First-principles data

bare Rh(111), surface Rh atom (bonded to H and 9 Rh, and to Si of the adsorbate; 0.1 Å above the adsorbate-free surface's top heavy atom) beside reacted SiH2 (split into SiH (on Rh) and H (on Rh)), coverage 1.01 per nm² by PBEsol ΔSCF on r2SCAN+rVV10 geometries (remark: its lab check passed, but had no case like this; other products may be lower) => core-level Rh 3d5/2 binding energy (from the Fermi level, calibrated to one measured line) 306.96 eV, core-level Rh 3d5/2 binding-energy shift (relative to the substrate's own line) -0.26 eV